Calculated properties

## CdAlBiTe (112̄0) surface (space group R3m)
the study of adsorption in HSE06 (starting from r2SCAN's structures) results
ΔE_H* (HSE06): 0.43 eV

## Gd₂WO₆ (space group P2₁2₁2₁), interstitial S atom
r²SCAN results
E_bind (single S interstitial): -2.50 eV
V(host + one S atom) − V(host): 12.6 Å^3
change in total magnetic moment of the cell on adding one S atom: 0.00 Bohr magnetons